Task: estimate the r2SCAN+rVV10 result for a shorted capacitor of wurtzite Zn0.67Mg0.33O (0001) between W-ended WN(0001) electrodes (8 cation planes thick, ordered alloy with zigzag chains of the rarer cation, NiAs-type WN strained to fit the film, single domain, planes counted from the interface that the polarization points away from) (remark: not checked against measurements; an interface reacted).
Answer: average atoms-in-molecules (AIM) charge per cation in cation layer 7 1.38 e and average atoms-in-molecules (AIM) charge per cation in cation layer 8 0.87 e

Q: What does r2SCAN+rVV10 give for a metal–ferroelectric–metal stack (P4mm PbZr₀.₅Ti₀.₅O₃ (001) film, RhAl (001) electrodes with Rh termination, short-circuited) (16 cation planes thick, ending in (Zr,Ti)O2 below and PbO above, ordered alloy, CsCl-type RhAl strained to fit the film, abrupt single-domain model, polarized toward the top interface, planes counted from the interface that the polarization points away from) (remark: not checked against measurements; the electrode is strained by up to 5.2%)?
A: The average atoms-in-molecules (AIM) charge per cation in cation layer 7 is 2.46 e, the average atoms-in-molecules (AIM) charge per cation in cation layer 8 is 1.40 e, the average atoms-in-molecules (AIM) charge per cation in cation layer 9 is 2.46 e, the average atoms-in-molecules (AIM) charge per cation in cation layer 10 is 1.40 e, the average atoms-in-molecules (AIM) charge per cation in cation layer 11 is 2.46 e and the average atoms-in-molecules (AIM) charge per cation in cation layer 12 is 1.40 e.

Task: estimate the r2SCAN+rVV10 result for a metal–ferroelectric–metal stack (P4mm KNbO₃ (001) film, IrAl (001) electrodes with Ir termination, short-circuited) (16 cation planes thick, ending in NbO2 below and KO above, CsCl-type IrAl strained to fit the film, abrupt single-domain model, polarized toward the top interface, reached by spontaneous reversal from the opposite polarity, planes counted from the interface that the polarization points away from) (remark: not checked against measurements; the electrode is strained by up to 6.1%).
Answer: average atoms-in-molecules (AIM) charge per cation in cation layer 7 2.85 e, average atoms-in-molecules (AIM) charge per cation in cation layer 8 0.83 e, average atoms-in-molecules (AIM) charge per cation in cation layer 9 2.85 e, average atoms-in-molecules (AIM) charge per cation in cation layer 10 0.83 e, average atoms-in-molecules (AIM) charge per cation in cation layer 11 2.85 e and average atoms-in-molecules (AIM) charge per cation in cation layer 12 0.83 e